ordered Si$_{0.375}$Ge$_{0.625}$ in No. 215 / LDA / volume 21 Å³/atom
PbGe$_3$Se$_4$ in No. 6, biaxial ε$_∥$ = +1.5%, (001) plane / r²SCAN+rVV10 / volume 25 Å³/atom
B5AlP4As2 in Cm / r²SCAN / volume 14 Å³/atom
K$_2$SbNbO$_6$ in No. 225 / GGA-PBEsol / volume 13 Å³/atom
In$_2$AlP$_3$ in No. 119 / GGA-PBEsol / volume 24 Å³/atom
In8P2As3Sb3 in P3m1 / MACE-MPA-0 (machine-learned potential) / volume 31 Å³/atom
ordered In$_{0.5}$Ga$_{0.5}$Te in No. 160 / PBE+D3 / volume 34 Å³/atom
CuAlSSe in No. 25 / PET-MAD-S 1.6 (machine-learned potential) / volume 20 Å³/atom